DFT results

| compound | space group | system | method | surface energy [J/m²] |
|---|---|---|---|---|
| Sr4SnN4 | P-1 | (-113) surface | r²SCAN | 0.8 |